compound	symmetry	case	functional	result
Nb$_{2}$AsP	Imm2, #44	sheared by +3% between the [010] and [100] axes	PET-OMat-S (machine-learned potential)	energy relative to the unstrained structure 7.932 meV atom⁻¹; tangential stress 4.909 GPa
GeSi$_{3}$	P2/m, #10	+1% [100] uniaxial strain	Tersoff (force field)	energy relative to the unstrained structure 1.053 meV atom⁻¹; axial stress under uniaxial loading (tensile positive) 1.635 GPa
γ-Si$_{3}$N$_{4}$	Fd$\bar{3}$m, #227	sheared by +1.8% between the [001] and [110] axes	DFT (PBE)	energy relative to the unstrained structure 2.792 meV atom⁻¹; tangential stress 5.879 GPa
GaMo$_{4}$Se$_{8}$	F$\bar{4}$3m, #216	(001) plane strained biaxially by -1.6%	DFT (PBEsol)	energy relative to the unstrained structure 5.489 meV atom⁻¹; average in-plane stress (tensile positive) -2.721 GPa